{"compound": "orthorhombic ordered LaPtSb0.25P0.75", "space_group": "Imm2", "system": "on the lattice of La4Pt4SbAs3", "method": "HSE06 hybrid DFT", "calculated band-gap energy [eV]": 0.0}
{"compound": "trigonal K3ClBr2", "space_group": "P-3m1", "system": "at 1.5 GPa", "method": "DD-RSH-CAM", "calculated band-gap energy [eV]": 8.1}
{"compound": "YCo2Ag", "space_group": "P4/mmm", "method": "DFT (PBEsol)", "calculated band-gap energy [eV]": 0.0}
{"compound": "InN", "space_group": "F-43m", "system": "at 7.5 GPa", "method": "r2SCANh", "calculated band-gap energy [eV]": 0.6, "experimental value": "InN (zincblende, F-43m) at ambient pressure: band gap 0.61 eV (direct)"}